DFT results

At the DFT-r2SCAN level, a Si dopant on an Al site in theta-aluminium oxide [C2/m] (Al site, CN = 4 (O), d_avg = 1.77 Å, M = 0 μB (q = +1), 1 μB (q = 0)) (remark: one charge is never the lowest (negative U); such values missed their lab check) shows a lattice relaxation energy in charge state +1, starting from the relaxed structure of charge state 0 of 2.62 eV, a Huang–Rhys S of the final charge state +1 after a vertical transition at the geometry of charge state 0 of 42, an effective phonon energy ħΩ in charge state +1, along the +1/0 configuration coordinate of 58 meV, an effective phonon energy ħΩ in charge state 0, along the +1/0 configuration coordinate of 62 meV and a photoluminescence linewidth at 0 K for recombination of a valence-band hole with the defect in charge state 0 of 0.96 eV.
According to DFT-r2SCAN, W on Hf's site in HfO2 [Pca21] (net spin 0 μB at charge -4 and 1 μB at charge -5) (remark: one charge is never the lowest (negative U); an unsure charge correction; one charge would lose its carrier to a band; from an extrapolated curve; such values missed their lab check) has a lattice relaxation energy in charge state -5, starting from the relaxed structure of charge state -4 of 0.77 eV and a Huang–Rhys S of the final charge state -5 after a vertical transition at the geometry of charge state -4 of 24.